First-principles data

We ran MACE-MPA-0 (machine-learned potential) on Sc4InN5 (R-3m) (-2% biaxial strain in the (0001) plane) and found that its energy relative to the unstrained cell is 14.10 meV/atom and its mean in-plane stress, positive in tension is -9.917 GPa.
We ran PET-OMat-S (machine-learned potential) on SnCuNi2 (Amm2) (strained +1.12% in shear between [010] and [001]) and found that its energy relative to the unstrained cell is 0.251 meV/atom and its shear stress is 0.533 GPa.